Computed values

beta-Si3N4 (#176), pair made of substitutional Mg on the Si site and a N vacancy defect, in its lowest form at each charge / r2SCAN (remark: not checked against measurements) / relaxation volume in charge state -2 with the Fermi level at the valence band maximum 7.4 Å^3 / relaxation volume (charge state -2, electron reservoir at the CBM) 2.8 Å^3
InGaZnO4 (#10), substitutional Re on the Ga site, with its cations ordered, in its lowest form at each charge / DD-r²SCAN (remark: not checked against measurements) / relaxation volume in charge state +3 with the Fermi level at the valence band maximum 15.4 Å^3 / relaxation volume (charge state +3, electron reservoir at the CBM) 26.4 Å^3
alpha-Al2O3 (#167), substitutional C on the O site, in its lowest form at each charge / r2SCAN (remark: not checked against measurements) / Ω_rel at q = 0 5.4 Å^3
wurtzite AlN (P63mc), Li on Al's site next to O on N's site, in its lowest form at each charge / DD-r²SCAN (remark: not checked against measurements) / Ω_rel at q = 0 1.7 Å^3 / rate of change of formation energy with (001) in-plane biaxial tensile strain at charge 0 -88 meV/% / strain sensitivity of the defect formation energy under [100] uniaxial tensile stress, signed minimum over orientations (q = 0) -34 meV/% / strain sensitivity of the defect formation energy under [100] uniaxial tensile stress, signed maximum over orientations (q = 0) -26 meV/%
monoclinic Ga2O3, P interstitial, in the lowest form on its migration path / HSE06 (remark: not checked against measurements) / relaxation volume in charge state +3 with the Fermi level at the valence band maximum 23.3 Å^3 / relaxation volume (charge state +3, electron reservoir at the CBM) 45.5 Å^3
HfZrO4 (Pc), Cr on Hf's site, an ordered alloy, in its lowest form at each charge / DD-r²SCAN (remark: not checked against measurements) / relaxation volume in charge state -2 with the Fermi level at the valence band maximum 3.2 Å^3 / relaxation volume (charge state -2, electron reservoir at the CBM) -1.1 Å^3
m-HfO2, pair made of substitutional Ti on the Hf site and the F interstitial, in its lowest form at each charge / DD-r²SCAN (remark: not checked against measurements) / relaxation volume in charge state -1 with the Fermi level at the valence band maximum -1.7 Å^3 / relaxation volume (charge state -1, electron reservoir at the CBM) -2.9 Å^3 / biaxial strain coefficient of the formation energy ((001) plane, tensile strain positive) in charge state -1, Fermi energy at the valence-band maximum 108 meV/% / formation energy change per unit tensile strain under [100] uniaxial stress, q = -1, EF at the valence band maximum 31 meV/%
monoclinic ZrO2, pair made of substitutional C on the O site and substitutional C on the O site, in its lowest form at each charge / HSE06 (remark: not checked against measurements) / relaxation volume in charge state +2 with the Fermi level at the valence band maximum 3.8 Å^3 / relaxation volume (charge state +2, electron reservoir at the CBM) 2.7 Å^3 / biaxial strain coefficient of the formation energy ((001) plane, tensile strain positive) in charge state +2, Fermi energy at the valence-band maximum -57 meV/% / formation energy change per unit tensile strain under [100] uniaxial stress, q = +2, EF at the valence band maximum -8 meV/%